Simulation summary

[PBEsol, at the excited state's structure] orthorhombic BaBeO2 (Cmce, no. 64): Ce³⁺ 5d level depth below the CBM = 0.98 eV